Computed values

Calculations on a-HfYAlON (17.8 at.% Hf, 14.9 at.% Y, 8.7 at.% Al, 33.4 at.% O and 25.2 at.% N) with r2SCAN with HSE06's shift (remark: a learned potential made the glass) yield a calculated optical band gap (Tauc) of 3.533 eV and a n(633 nm) of 2.272.
Calculations on a-Ge–Te–S (40 at.% Ge, 31 at.% Te and 29 at.% S) with r2SCAN with HSE06's shift (remark: a learned potential made the glass; this method failed a lab check: Tauc gap, between like materials) yield a calculated optical band gap (Tauc) of 0.772 eV.
Calculations on amorphous tantalum barium oxide (Ba/(Ta+Ba) = 0.16) with r2SCAN with HSE06's shift (remark: a learned potential made the glass) yield a calculated optical band gap (Tauc) of 4.767 eV and a n(633 nm) of 2.026.
Calculations on amorphous titanium tantalum oxide (Ta/(Ti+Ta) = 0.39) with r2SCAN with HSE06's shift (remark: a learned potential made the glass) yield a calculated optical band gap (Tauc) of 4.145 eV and a n(633 nm) of 2.294.
With r2SCAN with HSE06's shift, we obtain for amorphous germanium barium oxide (Ba/(Ge+Ba) = 0.43) (remark: a learned potential made the glass) a calculated optical band gap (Tauc) of 4.534 eV and a n(633 nm) of 1.761.
Calculations on amorphous titanium zinc oxide (Zn/(Ti+Zn) = 0.1) with r2SCAN with HSE06's shift (remark: a learned potential made the glass) yield a calculated optical band gap (Tauc) of 4.060 eV and a n(633 nm) of 2.418.
Calculations on amorphous silicon zirconium boron oxide (Zr/(Si+Zr+B) = 0.2, B/(Si+Zr+B) = 0.08) with r2SCAN with HSE06's shift (remark: a learned potential made the glass) yield a calculated optical band gap (Tauc) of 6.183 eV and a n(633 nm) of 1.561.
Calculations on a-SiAlON (34.5 at.% Si, 5.6 at.% Al, 24.5 at.% O and 35.3 at.% N) with r2SCAN with HSE06's shift (remark: a learned potential made the glass) yield a calculated optical band gap (Tauc) of 4.695 eV and a n(633 nm) of 1.841.
Calculations on amorphous tantalum germanium niobium oxide (Ge/(Ta+Ge+Nb) = 0.29, Nb/(Ta+Ge+Nb) = 0.05) with r2SCAN with HSE06's shift (remark: a learned potential made the glass) yield a calculated optical band gap (Tauc) of 4.846 eV and a n(633 nm) of 1.965.
Calculations on amorphous silicon strontium boron aluminum oxide (Sr/(Si+Sr+B+Al) = 0.19, B/(Si+Sr+B+Al) = 0.18, Al/(Si+Sr+B+Al) = 0.05) with r2SCAN with HSE06's shift (remark: a learned potential made the glass) yield a calculated optical band gap (Tauc) of 6.834 eV and a n(633 nm) of 1.546.
Calculations on amorphous germanium tellurium oxide (Ge0.44Te0.56O2) with r2SCAN with HSE06's shift (remark: a learned potential made the glass) yield a calculated optical band gap (Tauc) of 3.919 eV and a n(633 nm) of 1.997.
With r2SCAN with HSE06's shift, we obtain for amorphous hafnium silicon zirconium oxide (Hf0.42Si0.31Zr0.27O2) (remark: a learned potential made the glass) a calculated optical band gap (Tauc) of 5.459 eV and a n(633 nm) of 1.941.
With r2SCAN with HSE06's shift, we obtain for amorphous silicon aluminum calcium oxide (Al/(Si+Al+Ca) = 0.33, Ca/(Si+Al+Ca) = 0.17) (remark: a learned potential made the glass) a calculated optical band gap (Tauc) of 6.506 eV and a n(633 nm) of 1.583.
Calculations on amorphous zirconium hafnium titanium oxide (Zr0.59Hf0.35Ti0.06O2) with r2SCAN with HSE06's shift (remark: a learned potential made the glass) yield a calculated optical band gap (Tauc) of 4.639 eV and a n(633 nm) of 2.168.
Calculations on amorphous Si18Ga9Ge6Se67 with r2SCAN with HSE06's shift (remark: a learned potential made the glass; this method failed a lab check: Tauc gap, between like materials) yield a calculated optical band gap (Tauc) of 1.937 eV.
Calculations on amorphous In91W9 oxide with r2SCAN with HSE06's shift (remark: a learned potential made the glass) yield a calculated optical band gap (Tauc) of 2.617 eV and a n(633 nm) of 2.139.
With r2SCAN with HSE06's shift, we obtain for amorphous Ge32Sb27Te24Se17 (remark: a learned potential made the glass; this method failed a lab check: Tauc gap, between like materials) a calculated optical band gap (Tauc) of 0.525 eV.
With r2SCAN with HSE06's shift, we obtain for a-SiBON (39.4 at.% Si, 2.1 at.% B, 11.7 at.% O and 46.8 at.% N) (remark: a learned potential made the glass) a calculated optical band gap (Tauc) of 4.571 eV and a n(633 nm) of 1.951.
With r2SCAN with HSE06's shift, we obtain for a-Ge–Sb–Te (35 at.% Ge, 34 at.% Sb and 31 at.% Te) (remark: a learned potential made the glass; this method failed a lab check: Tauc gap, between like materials) a calculated optical band gap (Tauc) of 0.274 eV.
Calculations on a-Ge–Te–Se (28 at.% Ge, 33 at.% Te and 39 at.% Se) with r2SCAN with HSE06's shift (remark: a learned potential made the glass; this method failed a lab check: Tauc gap, between like materials) yield a calculated optical band gap (Tauc) of 0.942 eV.
Calculations on amorphous zirconium silicon oxide (Zr0.74Si0.26O2) with r2SCAN with HSE06's shift (remark: a learned potential made the glass) yield a calculated optical band gap (Tauc) of 5.299 eV and a n(633 nm) of 2.006.
Calculations on amorphous tin silicon zinc oxide (Si/(Sn+Si+Zn) = 0.27, Zn/(Sn+Si+Zn) = 0.07) with r2SCAN with HSE06's shift (remark: a learned potential made the glass) yield a calculated optical band gap (Tauc) of 2.980 eV and a n(633 nm) of 1.881.
With r2SCAN with HSE06's shift, we obtain for amorphous silicon phosphorus boron aluminum oxide (P/(Si+P+B+Al) = 0.11, B/(Si+P+B+Al) = 0.08, Al/(Si+P+B+Al) = 0.07) (remark: a learned potential made the glass) a calculated optical band gap (Tauc) of 7.692 eV and a n(633 nm) of 1.472.
Calculations on amorphous Si56Mg44 oxide with r2SCAN with HSE06's shift (remark: a learned potential made the glass) yield a calculated optical band gap (Tauc) of 5.900 eV and a n(633 nm) of 1.585.
With r2SCAN with HSE06's shift, we obtain for a-Ge–Se (21 at.% Ge and 79 at.% Se) (remark: a learned potential made the glass; this method failed a lab check: Tauc gap, between like materials) a calculated optical band gap (Tauc) of 1.757 eV.
With r2SCAN with HSE06's shift, we obtain for amorphous As27Ge18Se55 (remark: a learned potential made the glass; this method failed a lab check: Tauc gap, between like materials) a calculated optical band gap (Tauc) of 1.473 eV.
With r2SCAN with HSE06's shift, we obtain for amorphous Al31Ti24B23Si22 oxide (remark: a learned potential made the glass) a calculated optical band gap (Tauc) of 4.552 eV and a n(633 nm) of 1.709.
Calculations on a-BSiON (19.5 at.% B, 19.5 at.% Si, 47 at.% O and 14 at.% N) with r2SCAN with HSE06's shift (remark: a learned potential made the glass) yield a calculated optical band gap (Tauc) of 5.876 eV and a n(633 nm) of 1.572.
Calculations on a-Si–Te–S (31 at.% Si, 51 at.% Te and 18 at.% S) with r2SCAN with HSE06's shift (remark: a learned potential made the glass; this method failed a lab check: Tauc gap, between like materials) yield a calculated optical band gap (Tauc) of 1.214 eV.
With r2SCAN with HSE06's shift, we obtain for amorphous Si72Al23Ge5 oxide (remark: a learned potential made the glass) a calculated optical band gap (Tauc) of 6.088 eV and a n(633 nm) of 1.506.
Calculations on a-SiAlZrBON (26.6 at.% Si, 5 at.% Al, 4.6 at.% Zr, 2.3 at.% B, 37.5 at.% O and 24 at.% N) with r2SCAN with HSE06's shift (remark: a learned potential made the glass) yield a calculated optical band gap (Tauc) of 3.904 eV and a n(633 nm) of 1.821.
With r2SCAN with HSE06's shift, we obtain for amorphous Ca50Si50 oxide (remark: a learned potential made the glass) a calculated optical band gap (Tauc) of 6.249 eV and a n(633 nm) of 1.640.